1. amorphous HfO2 on amorphous InGaZn4O7, In atom (bonded to 5 O at 2.07 to 2.29 Å; 4.8 Å into the amorphous InGaZn4O7 from the interface) in a stack: r²SCAN ΔSCF on HSE06 geometries (remark: atoms' shifts narrowly missed their lab check; one small model of the interface) core-level In 3d binding-energy shift (relative to the mean line inside the amorphous InGaZn4O7) 0.19 eV
2. amorphous InZnO_x (In/Zn = 5/1), nearest metal to an H on metal at an O vacancy holding one H (charge +1): r²SCAN ΔSCF (remark: not checked against measurements; a learned potential made the glass; without the cell's charged background, about 0.2 eV higher per unit of positive charge) core-level In 3d binding-energy shift (relative to its element's mean in the defect-free film, mean over 4 sites where that is In) 0.25 eV, core-level In 3d binding-energy shift (relative to its element's mean in the defect-free film, lowest of 4 sites where that is In) -0.24 eV, core-level In 3d binding-energy shift (relative to its element's mean in the defect-free film, highest of 4 sites where that is In) 0.44 eV
3. amorphous In2O3, In atom (with a share of the trapped electrons; neighbours O at 2.11, 2.20, 2.21 and 2.22 Å; nearest metal In at 3.11 Å; 1.69 Å from the defect) at an O vacancy (charge 0; the missing O was bonded to 3 In; nearest metals In at 1.7 Å, In at 2.0 Å, In at 2.6 Å, In at 3.8 Å and In at 3.8 Å): HSE06 ΔSCF on r²SCAN geometries (remark: not checked against measurements; a learned potential made the glass; it may ionize in a larger cell) core-level In 3d binding-energy shift (relative to its element's mean in the defect-free film) -0.31 eV
4. amorphous InZnO_x (In/Zn = 2/1), In atom (neighbours O at 2.09, 2.13, 2.20, 2.30 and 2.48 Å; H at 1.84 Å; nearest metal In at 3.18 Å; 1.84 Å from the defect) at an O vacancy holding one H (charge +1; as H on metal; the missing O was bonded to 4 In; nearest metals In at 2.1 Å, In at 2.2 Å, In at 2.6 Å, In at 3.0 Å and In at 3.5 Å): HSE06 ΔSCF on r²SCAN geometries (remark: not checked against measurements; a learned potential made the glass; without the cell's charged background, about 0.2 eV higher per unit of positive charge) core-level In 3d binding-energy shift (relative to its element's mean in the defect-free film) 0.03 eV
5. amorphous InGaZnO4 with a low mass density of 5.24 g cm⁻³, In atom (with a share of the trapped electrons; neighbours O at 2.12, 2.16 and 2.28 Å; nearest metal Zn at 2.60 Å; 1.79 Å from the defect) at an O vacancy (charge 0; the missing O was bonded to 1 In and 2 Zn; nearest metals Zn at 1.6 Å, In at 1.8 Å, Zn at 2.1 Å, Zn at 3.8 Å and In at 4.0 Å): HSE06 ΔSCF on r²SCAN geometries (remark: not checked against measurements; a learned potential made the glass) core-level In 3d binding-energy shift (relative to its element's mean in the defect-free film) -0.08 eV
6. amorphous oxide with a metal composition of In:Ga:Zn = 3:1:1, In atom (with a share of the trapped electrons; neighbours O at 2.10, 2.13, 2.14 and 2.22 Å; nearest metal In at 3.05 Å; 1.91 Å from the defect) at an O vacancy (charge 0; the missing O was bonded to 3 In; nearest metals In at 1.9 Å, In at 1.9 Å, In at 2.0 Å, Ga at 3.5 Å and In at 3.8 Å): LAK ΔSCF on r²SCAN geometries (remark: not checked against measurements; a learned potential made the glass) core-level In 3d binding-energy shift (relative to its element's mean in the defect-free film) 0.06 eV
7. amorphous In-Ga-Zn oxide (In:Ga:Zn = 2:1:2), In atom (neighbours O at 2.02, 2.10, 2.20, 2.37 and 2.42 Å; nearest metal Zn at 3.15 Å; 2.07 Å from the defect) at an O vacancy (charge +2; the missing O was bonded to 2 In and 1 Zn; nearest metals In at 2.1 Å, In at 2.4 Å, Zn at 2.7 Å, Ga at 3.1 Å and Zn at 3.4 Å): LAK ΔSCF on r²SCAN geometries (remark: not checked against measurements; a learned potential made the glass; without the cell's charged background, about 0.2 eV higher per unit of positive charge) core-level In 3d binding-energy shift (relative to its element's mean in the defect-free film) 0.71 eV
8. amorphous InGaO_x (In/Ga = 2/1), In atom (with a share of the trapped electrons; neighbours O at 2.17, 2.19, 2.22 and 2.29 Å; nearest metal In at 2.97 Å; 3.59 Å from the defect) at interstitial H (charge -1; as a hydroxyl; nearest metals In at 2.4 Å, In at 2.6 Å, In at 2.7 Å, In at 2.8 Å and Ga at 3.1 Å): r²SCAN ΔSCF (remark: not checked against measurements; a learned potential made the glass; metals trap two of the electrons, and in HSE06 such forms are almost never as stable as charge +1; without the cell's charged background, about 0.2 eV higher per unit of positive charge) core-level In 3d binding-energy shift (relative to its element's mean in the defect-free film) -0.34 eV
9. amorphous In-Zn oxide (In:Zn = 1:1), nearest metal to an H on metal at interstitial H (charge -1): LAK ΔSCF on r²SCAN geometries (remark: not checked against measurements; a learned potential made the glass; without the cell's charged background, about 0.2 eV higher per unit of positive charge; some sites include a lasting rearrangement of the glass; most sites probably have a lower form) core-level In 3d binding-energy shift (relative to its element's mean in the defect-free film, mean over 6 sites where that is In) -0.11 eV, core-level In 3d binding-energy shift (relative to its element's mean in the defect-free film, lowest of 6 sites where that is In) -0.47 eV, core-level In 3d binding-energy shift (relative to its element's mean in the defect-free film, highest of 6 sites where that is In) 0.43 eV
10. amorphous InGaO_x (In/Ga = 3/1), In atom (neighbours O at 2.12, 2.12, 2.13 and 2.18 Å; H at 1.80 Å; nearest metal Ga at 3.12 Å; 1.8 Å from the defect) at interstitial H (charge -1; as H on metal; nearest metals In at 1.8 Å, In at 2.0 Å, Ga at 2.8 Å, In at 3.0 Å and Ga at 3.1 Å): r²SCAN ΔSCF (remark: not checked against measurements; a learned potential made the glass; usually not the lowest form at this charge; without the cell's charged background, about 0.2 eV higher per unit of positive charge) core-level In 3d binding-energy shift (relative to its element's mean in the defect-free film) -0.18 eV
11. InP (indium(III) phosphide), vacancy–vacancy defect pair (V_In–V_P), charge 0, atom: In with 3 P at 2.49 to 2.52 Å, 3.1 Å from the defect: r²SCAN ΔSCF (remark: such values missed their lab check, which had only other elements; one k-point can split like atoms by about 0.3 eV) core-level In 3d binding-energy shift (relative to the perfect crystal) 0.69 eV, initial-state part of the In 3d shift (relative to the perfect crystal) 0.71 eV, final-state (screening) part of the In 3d shift (relative to the perfect crystal) -0.02 eV
12. amorphous InGaO_x (In/Ga = 1/5), In atom (with a share of the trapped electrons; neighbours O at 2.09, 2.12 and 2.19 Å; nearest metal Ga at 2.48 Å; 2.64 Å from the defect) at interstitial H (charge -1; as a hydroxyl; nearest metals Ga at 2.3 Å, Ga at 2.4 Å, In at 2.6 Å, Ga at 2.8 Å and Ga at 3.0 Å): HSE06 ΔSCF on r²SCAN geometries (remark: not checked against measurements; a learned potential made the glass; metals trap two of the electrons, and in HSE06 such forms are almost never as stable as charge +1; without the cell's charged background, about 0.2 eV higher per unit of positive charge) core-level In 3d binding-energy shift (relative to its element's mean in the defect-free film) -0.28 eV
13. amorphous oxide with a metal composition of In:Ga:Zn = 2:2:1, In atom (neighbours O at 2.15, 2.18, 2.18, 2.18 and 2.31 Å; H at 1.89 Å; nearest metal Ga at 3.02 Å; 1.89 Å from the defect) at interstitial H (charge -1; as H on metal; nearest metals In at 1.9 Å, In at 1.9 Å, Zn at 3.0 Å, Ga at 3.3 Å and In at 3.4 Å): r²SCAN ΔSCF (remark: not checked against measurements; a learned potential made the glass; usually not the lowest form at this charge; without the cell's charged background, about 0.2 eV higher per unit of positive charge) core-level In 3d binding-energy shift (relative to its element's mean in the defect-free film) -0.06 eV
14. CuAu-I ordered In0.5Ga0.5As, Sn atom occupying an In lattice site (Sn_In), In and Ga in alternate (001) planes (the real alloy is mostly random), charge +1, atom: In with 4 As at 2.62 to 2.65 Å, 4.2 Å from the defect: PBEsol ΔSCF on r²SCAN geometries (remark: such values missed their lab check, which had only other elements; one k-point can split like atoms by about 0.3 eV) core-level In 3d binding-energy shift (relative to the perfect crystal) 0.22 eV
15. amorphous In-Ga-Zn oxide (In:Ga:Zn = 2:1:1), In atom (neighbours O at 2.02, 2.02, 2.13, 2.15 and 2.17 Å; nearest metal Zn at 3.08 Å; 2.52 Å from the defect) at interstitial H (charge +1; as a hydroxyl; nearest metals In at 2.4 Å, In at 2.5 Å, Ga at 2.6 Å, In at 2.8 Å and In at 3.0 Å): r²SCAN ΔSCF (remark: not checked against measurements; a learned potential made the glass; without the cell's charged background, about 0.2 eV higher per unit of positive charge) core-level In 3d binding-energy shift (relative to its element's mean in the defect-free film) -0.13 eV
16. amorphous oxide with a metal composition of In:Ga:Zn = 3:1:2, In atom (neighbours O at 2.11, 2.12, 2.12, 2.19, 2.30 and 2.33 Å; nearest metal Zn at 3.17 Å), defect-free, quenched sample 3: r²SCAN ΔSCF (remark: not checked against measurements; a learned potential made the glass) core-level In 3d binding-energy shift (relative to its element's mean in the defect-free film) -0.34 eV